DFT results

formula, symmetry, system, theory, work function [eV], experiment
orthorhombic ditungsten carbide, -, (121) surface, PBEsol, 4.87, W2C (phase not stated): work function 4.58 eV (thermionic emission)
alpha-ThSi2-type lanthanum digermanide, -, (107) surface, r2SCAN, 3.75, -
TlTh2, #140, (101) surface, PBEsol, 3.40, -
ZnPt7Ca2P3, #119, (114) surface, r2SCAN, 4.54, -
Pd4Se, P-421c, (102) surface, r2SCAN+rVV10, 5.01, -
V6GeSi, #200, (211) surface, r2SCAN, 3.99, -
PtNi3Ge4, #11, "(001) surface, no spin", r2SCAN, 4.77, -
Pd3NiSi4, #11, "(012) surface, no spin", r2SCAN, 4.80, -
ScTeSe4, C2/m, (11-1) surface, rev-vdW-DF2, 5.53, -
Sc9Al3N2, P-3m1, (0001) surface, r2SCAN, 3.84, -
CuSc3Si2, #62, (101) surface, r2SCAN, 2.91, -
Ni2CaSi, #194, "(0001) surface, no spin", r2SCAN, 2.27, -
AlTiAu2, #225, (331) surface, r2SCAN+rVV10, 4.60, -
ErPr2Si2, #127, (100) surface, r2SCAN, 3.30, -
Pt2Si3, P63/mmc, (10-10) surface, r2SCAN, 4.93, -
UPt8, I4/mmm, (211) surface, r2SCAN, 4.68, -
Mg5Pd3, I4/mcm, (321) surface, r2SCAN+rVV10, 3.86, -
Mo2RhB2, Pnnm, (120) surface, r2SCAN, 4.25, -
PdCo3, #194, (10-11) surface, r2SCAN, 4.37, -
W3Ta, #71, (010) surface, r2SCAN, 4.78, -
PtPd2Nb, #59, (102) surface, r2SCAN, 4.73, -
Cu3NaSb2, #164, (0001) surface, r2SCAN, 2.04, -
A15 tungsten, -, (100) surface, r2SCAN, 4.57, "W (Im-3m): work function 4.52 eV (single crystal, (100) face, from Richardson plot, thermionic emission)"
CuY5Te4, #87, (110) surface, r2SCAN+rVV10, 3.44, -